ordered Mg₀.₅Zn₀.₅Se (P-4m2, no. 115), substitutional Pt impurity at the Mg site (Pt_Mg), an ordered alloy, in the growth that favours it most, with chemical potentials relative to the elements of -0.2 eV for Pt and -2.38 eV for Mg / r2SCAN+rVV10 with HSE06 band edges (remark: the defect may not keep this charge in a larger cell; an unsure finite-size correction; not checked against measurements) / defect formation energy ΔHD,q (q = +3, EF = EV) 1.47 eV
BiSbTe₃ (P2/m, no. 10), substitutional O impurity at the Te site (O_Te), an ordered alloy, on the 2n site with 1 Sb + 2 Bi neighbours at a mean 3.04 Å, in the growth that favours it most, with chemical potentials relative to the elements of -2.2 eV for O and 0 eV for Te / r2SCAN+rVV10 with HSE06 band edges (remark: an unsure finite-size correction; not checked against measurements) / defect formation energy ΔHD,q (q = +2, EF = EV) 2.14 eV
cubic La2O3 (Ia-3), Si on O's site, in the growth that favours it most, with chemical potentials relative to the elements of -0.56 eV for Si and -5.41 eV for O / r2SCAN with HSE06 band edges (remark: an unsure finite-size correction; not checked against measurements) / defect formation energy ΔHD,q (q = +6, EF = EV) -16.07 eV / defect formation energy ΔHD,q (q = +5, EF = EV) -13.68 eV / defect formation energy ΔHD,q (q = +4, EF = EV) -10.77 eV / formation energy (EF = Eg/2) -1.37 eV
ordered Ga₀.₂₅Al₀.₇₅P (P-43m, no. 215), substitutional Ba impurity at the Ga site (Ba_Ga), an ordered alloy, in the growth that favours it most, with chemical potentials relative to the elements of -2.41 eV for Ba and -0.74 eV for Ga / r2SCAN with HSE06 band edges (remark: not converged with the cell's size; not checked against measurements) / defect formation energy ΔHD,q (q = +1, EF = EV) 3.38 eV / defect formation energy ΔHD,q (q = 0, EF = EV) 3.84 eV / defect formation energy ΔHD,q (q = -1, EF = EV) 4.92 eV / formation energy (EF = Eg/2) 3.76 eV